Computed values

PET-OMAD-S (machine-learned potential) gives hafnium zirconium niobium nitride (HfZr3NbN5) (I4mm, tetragonal) (remark: without LO-TO splitting) a top optical phonon of 575 cm⁻¹.

DFT-PBEsol gives intermetallic La6AgGa (I4/mmm, tetragonal) (remark: without LO-TO splitting) a top optical phonon of 134 cm⁻¹.

PET-OMAD-S (machine-learned potential) predicts that intermetallic Ba3Au (Cmcm, orthorhombic) (remark: doubtful: it relaxed to a cell whose proportions differ from the given one's by over 8%; without LO-TO splitting) has a top optical phonon of 85 cm⁻¹.

SevenNet-l3i5 (machine-learned potential) gives BaPtAuBiSb (P21/m, monoclinic) (remark: without LO-TO splitting) a top optical phonon of 151 cm⁻¹.

rVV10 gives HfVSe4 (P21/m) (remark: without LO-TO splitting) a top optical phonon of 279 cm⁻¹.

DFT-PBEsol predicts that intermetallic NbNi2Al5 (I4/mmm, tetragonal) (remark: without LO-TO splitting) has a top optical phonon of 373 cm⁻¹.

MACE-MPA-0 (machine-learned potential) predicts that MoPAs (Cmc21, orthorhombic) (remark: without LO-TO splitting) has a top optical phonon of 371 cm⁻¹.

MACE-MPA-0 (machine-learned potential) predicts that intermetallic Ti3Fe2Pd (P4/mmm, tetragonal) (remark: without LO-TO splitting) has a top optical phonon of 299 cm⁻¹.

DFT-PBEsol predicts that intermetallic Rh3NiGa2 (P-3m1, trigonal) (remark: without LO-TO splitting) has a top optical phonon of 247 cm⁻¹.

DFT-PBEsol gives intermetallic Ta5W2 (R-3m, rhombohedral) (remark: without LO-TO splitting) a top optical phonon of 186 cm⁻¹.

DFT-PBEsol predicts that YAlSi2 (P-3m1) (remark: without LO-TO splitting) has a top optical phonon of 396 cm⁻¹.

DFT-PBEsol gives ordered PtGe0.5Si0.5 (Pmma, orthorhombic) (remark: without LO-TO splitting) a top optical phonon of 342 cm⁻¹.